DFT results

Compound, Space group, Functional, Result
La₃Ir₂Ge₄, No. 12, r²SCAN, unscreened Drude ħω_p 2.86 eV; smallest principal value of unscreened ħω_p 1.98 eV; lowest plasmon energy 14.13 eV; opaque-surface solar absorptance α_sol 50 %; visible light transmittance of a 10 nm film 31 %; width of the photon-energy range with hyperbolic dispersion 0.00 eV
FeIr2Al4, R-3m, r²SCAN, worst-axis ρ0λ 55.9 ×10⁻¹⁶ Ω m²; degree of spin polarization of the current 20 %